compound & symmetry & system & method & remark & result \\
\hline
Pd & Fm-3m & Cl trapped at a vacancy, Cl next to 12 Pd, including the vacancy's formation, Cl taken from HCl with release of H2 & RPBE on rescaled r2SCAN geometries & not checked against measurements; run without spin, though r2SCAN would give the crystal moments & heat of solution without zero-point correction 2.48 eV; ΔE$_{sol}$ (with r2SCAN ZPE correction) 2.45 eV \\
TiSi$_{2}$ (titanium silicide) & Fddd & Pt$_{\mathrm{Si}}$ & RPBE on r2SCAN geometries & not checked against measurements & heat of solution of platinum (references: bulk Pt and bulk Si) 0.61 eV \\
Rh & Fm$\bar{3}$m & B$_{\mathrm{i}}$, lowest-energy site, B coordinated by 6 Rh, relative to α-rhombohedral B & r2SCAN+rVV10 on rescaled r2SCAN geometries & the same calculation in r2SCAN missed its lab check on heats of solution & heat of solution without zero-point correction -0.16 eV \\
low-density SiO$_{2}$ glass & - & one HCl molecule, most stable site in a single supercell, center 3.22 Å from the nearest unperturbed host atom, shortest guest–host distance d(H–O) = 1.97 Å & rev-vdW-DF2 on r2SCAN+rVV10 geometries & not checked against measurements; the glass is a bond-switching model & solution energy E$_{sol}$ (gas-phase reference, negative = bound) -0.41 eV \\
an extra V atom in amorphous SiO2 & - & charge +3, Fermi level at mid-gap, mean over cells' lowest sites & DD-PBE0 on r2SCAN geometries & not checked against measurements; a learned potential made the glass & solution energy with a gas-phase V atom as reference -0.73 eV \\
an extra Mo atom in amorphous Ta2O5 & - & charge +1, Fermi level at mid-gap, mean over cells' lowest sites & PBEsol on r2SCAN geometries & not checked against measurements; a learned potential made the glass & solution energy relative to bulk Mo 1.25 eV; solution energy with a gas-phase Mo atom as reference -5.87 eV \\
interstitial K in amorphous La$_{2}$Si$_{2}$O$_{7}$ & - & defect charge +1, E$_{F}$ at mid-gap, mean over cells (lowest-energy site in each) & DD-PBE0 on r2SCAN geometries & not checked against measurements; a learned potential made the glass & solution energy with a gas-phase K atom as reference -2.45 eV \\
Ni$_{3}$Si (nickel silicide) & Pm$\bar{3}$m & O$_{\mathrm{i}}$, most favorable position, O surrounded by 1 Si and 3 Ni atoms, with respect to O in gaseous O$_{2}$ & r2SCAN & not checked against measurements & heat of solution without zero-point correction 1.00 eV; E$_{sol}$ (with ZPE) 1.06 eV \\
interstitial Ca in amorphous Si$_{4}$O$_{5}$N$_{2}$ & - & for q = 0, averaged over cells with only the lowest-energy site of each counted & r2SCAN & not checked against measurements; a learned potential made the glass & solution energy relative to bulk Ca -2.23 eV; solution energy with a gas-phase Ca atom as reference -4.34 eV \\
hydrogenated amorphous carbon (a-C:H) with 36% H (modelled as C96H54) & - & one Ne atom, at one cell's lowest site, centred 2.69 Å from the nearest atom of the undisturbed glass, closest contact Ne to H 2.70 Å & r2SCAN+rVV10 & not checked against measurements; the glass is a bond-switching model & solution energy E$_{sol}$ (gas-phase reference, negative = bound) -0.16 eV; solution-energy zero-point correction ΔE$_{ZPE}$ 0.01 eV \\
interstitial Li in amorphous Ta$_{50}$Si$_{20}$N$_{30}$ & - & largest-void insertion with ionic relaxation, mean of the per-site values & r2SCAN & not checked against measurements; a learned potential made the glass & solution energy relative to bulk Li -0.04 eV \\
vitreous ZrO$_{2}$ & - & one H2O molecule, most stable site in a single supercell, center 2.34 Å from the nearest unperturbed host atom, shortest guest–host distance d(H–O) = 1.57 Å & r2SCAN+rVV10 & not checked against measurements; a learned potential made the glass; for the intact gas, which may also react with the glass & solution energy E$_{sol}$ (gas-phase reference, negative = bound) -0.98 eV; solution-energy zero-point correction ΔE$_{ZPE}$ 0.11 eV \\
NiSi & Pnma & Na on Ni's site, rich limits set by the pure elements or spontaneous vacancies, ignoring other compounds & r2SCAN & not checked against measurements & dissolution energy of Na from bulk Na (Ni-rich) 4.34 eV; dissolution energy of Na from bulk Na (Si-rich) 3.39 eV \\
TaC & Fm-3m & Al on C's site, rich limits set by the pure elements or spontaneous vacancies, ignoring other compounds & optB86b-vdW on r2SCAN geometries & not checked against measurements & dissolution energy of Al from bulk Al (Ta-rich) 5.00 eV; dissolution energy of Al from bulk Al (C-rich) 5.60 eV \\
Ir & Fm$\bar{3}$m & one boron atom captured by a single vacancy, vacancy creation plus B insertion beside 5 Ir, B$_{2}$H$_{6}$ dissociating to supply B and give off H$_{2}$ & PBEsol on rescaled r2SCAN geometries & not checked against measurements & heat of solution without zero-point correction 1.71 eV; ΔE$_{sol}$ (with r2SCAN ZPE correction) 1.37 eV \\
fluorosilicate glass (SiOF) with 7% F (modelled as Si36F8O68) & - & one HF molecule, at one cell's lowest site, centred 2.76 Å from the nearest atom of the undisturbed glass, closest contact H to O 1.72 Å & r2SCAN+rVV10 & not checked against measurements; the glass is a bond-switching model & solution energy E$_{sol}$ (gas-phase reference, negative = bound) -0.54 eV; solution-energy zero-point correction ΔE$_{ZPE}$ 0.07 eV \\
Ti$_{2}$CN & I4$_{1}$/amd & Si$_{\mathrm{Ti}}$, ordered alloy & r2SCAN & not checked against measurements & heat of solution of silicon (references: bulk Si and bulk Ti) 4.10 eV \\
HfN & Fm-3m & Au on N's site, rich limits set by the pure elements or spontaneous vacancies, ignoring other compounds & RPBE on r2SCAN geometries & not checked against measurements & dissolution energy of Au from bulk Au (Hf-rich) 4.47 eV; dissolution energy of Au from bulk Au (N-rich) 5.24 eV \\
interstitial Ru in amorphous Y$_{2}$Si$_{2}$O$_{7}$ & - & defect charge +3, E$_{F}$ at mid-gap, mean over cells (lowest-energy site in each) & r2SCAN & not checked against measurements; a learned potential made the glass & solution energy relative to bulk Ru 4.26 eV; solution energy with a gas-phase Ru atom as reference -2.01 eV \\
interstitial Cu in amorphous La$_{2}$O$_{3}$ & - & defect charge -1, E$_{F}$ at mid-gap, mean over cells (lowest-energy site in each) & HSE06 on r2SCAN geometries & not checked against measurements; a learned potential made the glass; the glass settled further in some cells & solution energy with a gas-phase Cu atom as reference -0.80 eV \\
TaSi2 & P6222 & Mg on Si's site, rich limits set by the pure elements or spontaneous vacancies, ignoring other compounds & r2SCAN & not checked against measurements & dissolution energy of Mg from bulk Mg (Ta-rich) 0.56 eV; dissolution energy of Mg from bulk Mg (Si-rich) 1.25 eV \\
SiCO glass without hydrogen (carbon content 9 at.%, represented by Si$_{42}$C$_{10}$O$_{64}$) & - & one HF molecule, most stable site in a single supercell, center 2.59 Å from the nearest unperturbed host atom, shortest guest–host distance d(H–O) = 1.68 Å & rev-vdW-DF2 on r2SCAN+rVV10 geometries & not checked against measurements; the glass is a bond-switching model; for the intact gas, which may also react with the glass & solution energy E$_{sol}$ (gas-phase reference, negative = bound) -0.49 eV \\
extra Mo atom in fluorosilicate glass (SiOF) with 7% F & - & for q = 0, averaged over cells with only the lowest-energy site of each counted & HSE06 on r2SCAN geometries & not checked against measurements; the glass is a bond-switching model; the glass settled further in some cells & solution energy with a gas-phase Mo atom as reference -0.60 eV \\
an extra Sb atom in porous organosilicate glass (SiCOH) with two methyl groups to three Si & - & charge +1, Fermi level at mid-gap, mean over cells' lowest sites & DD-PBE0 on r2SCAN geometries & not checked against measurements; the glass is a bond-switching model & solution energy with a gas-phase Sb atom as reference -0.19 eV \\
CuAl$_{2}$ intermetallic & I4/mcm & V_Cu–C complex, relative to the defect-free crystal, C adjacent to 5 Al, CH$_{4}$ as C source and H$_{2}$ as by-product, pure Cu as reservoir for the removed Cu & RPBE on rescaled r2SCAN geometries & not checked against measurements & heat of solution without zero-point correction 3.30 eV; ΔE$_{sol}$ (with r2SCAN ZPE correction) 2.75 eV \\
ZrSi$_{2}$ (zirconium silicide) & Cmcm & V_Zr–H complex, H with 1 Si and 1 Zr neighbors, including Zr vacancy formation, chemical potentials from gaseous H$_{2}$ for H and the pure element for Zr & RPBE on rescaled r2SCAN geometries & not checked against measurements; it has a very soft mode at the vacancy, so its vibrations are rough & ΔE$_{sol}$ (with r2SCAN ZPE correction) 4.04 eV \\
amorphous Ga2O3 & - & one H2 molecule, at one cell's lowest site, centred 2.66 Å from the nearest atom of the undisturbed glass, closest contact H to O 2.35 Å & rev-vdW-DF2 on r2SCAN+rVV10 geometries & not checked against measurements; a learned potential made the glass; for the intact gas, which may also react with the glass & solution energy E$_{sol}$ (gas-phase reference, negative = bound) -0.07 eV \\
an extra Ga atom in amorphous In2O3 & - & charge +3, Fermi level at mid-gap, mean over cells' lowest sites & DD-PBE0 on r2SCAN geometries & not checked against measurements; a learned potential made the glass & solution energy with a gas-phase Ga atom as reference -7.94 eV \\
interstitial Cu in amorphous CaMgSi$_{2}$O$_{6}$ & - & defect charge +2, E$_{F}$ at mid-gap, mean over cells (lowest-energy site in each) & HSE06 on r2SCAN geometries & not checked against measurements; a learned potential made the glass & solution energy with a gas-phase Cu atom as reference -1.50 eV \\
vitreous Si$_{2}$N$_{2}$O & - & one Kr atom, most stable site in a single supercell, center 2.52 Å from the nearest unperturbed host atom, shortest guest–host distance d(Kr–O) = 2.74 Å & r2SCAN on r2SCAN+rVV10 geometries & not checked against measurements; a learned potential made the glass & solution energy E$_{sol}$ (gas-phase reference, negative = bound) 1.34 eV \\
organosilicate glass (SiCOH) with two methyl groups to three Si (modelled as Si27C18O45H54) & - & one Ne atom, at one cell's lowest site, centred 3.18 Å from the nearest atom of the undisturbed glass, closest contact Ne to H 3.13 Å & PBE0-D3(BJ) on r2SCAN+rVV10 geometries & not checked against measurements; the glass is a bond-switching model & solution energy E$_{sol}$ (gas-phase reference, negative = bound) -0.09 eV \\
Nb$_{4}$N$_{3}$ (niobium nitride) & I4/mmm & Co$_{\mathrm{Nb}}$, most favorable crystallographically distinct site, rich conditions limited only by the pure elements or spontaneous vacancies, no other intermetallics or compounds included & PBEsol on r2SCAN geometries & not checked against measurements & dissolution energy of Co from bulk Co (Nb-rich) 2.79 eV; dissolution energy of Co from bulk Co (N-rich) 0.75 eV \\